{"compound": "aqueous conversion of [Sn(H3SiO4)(OH)(H2O)2] (seesaw, singlet, ligand bound by 1 O, protonated at O ×3) to [Sn(H3SiO4)(OH)(H2O)] (trigonal pyramidal, singlet, ligand bound by 1 O, protonated at O ×3)", "system": "balanced by liquid water; ligand, in any protonation state: silicate", "method": "PBE0-D3(BJ)/SMD//B3LYP-D4 with no outer waters", "remark": "not checked against measurements", "Gibbs energy change under standard-state conditions at 25 °C [kJ mol⁻¹]": -8.1}
{"compound": "aqueous conversion of [Co(HSO4)(H2O)5]²⁺ (octahedral, singlet, ligand bound by 1 sulfuryl O, protonated at sulfuryl O) to [Co(HSO4)(H2O)5]²⁺ (octahedral, quintet, ligand bound by 1 sulfuryl O, protonated at sulfuryl O)", "system": "ligand, in any protonation state: sulfate", "method": "LC-ωPBE-D3(BJ)/SMD//B3LYP-D4 with no outer waters", "remark": "not checked against measurements", "Gibbs energy change under standard-state conditions at 25 °C [kJ mol⁻¹]": 45.6}
{"compound": "aqueous conversion of [Cd(SO4)2(H2O)4]²⁻ (octahedral, singlet, ligand bound by 2 sulfuryl O) to [Cd(SO4)2(H2O)5]²⁻ (pentagonal bipyramidal, singlet, ligand bound by 2 sulfuryl O)", "system": "balanced by liquid water; ligand, in any protonation state: sulfate", "method": "LC-ωPBE-D3(BJ)/SMD//B3LYP-D4 with no outer waters", "remark": "not checked against measurements", "Gibbs energy change under standard-state conditions at 25 °C [kJ mol⁻¹]": 27.0}
{"compound": "the aqueous conversion of [Mn(C2H7NO)(OH)(H2O)3]⁺ (octahedral, sextet, ligand bound by 1 alcohol OH and 1 amine N, protonated at coordinated alcohol O) to [Mn(C2H7NO)(OH)(H2O)2]⁺ (trigonal bipyramidal, sextet, ligand bound by 1 alcohol OH and 1 amine N, protonated at coordinated alcohol O)", "system": "balanced by liquid water; ligand, in any protonation state: ethanolamine", "method": "r2SCAN-D4/SMD//B3LYP-D4 with no outer waters", "remark": "not checked against measurements", "Gibbs energy change under standard-state conditions at 25 °C [kJ mol⁻¹]": -1.3}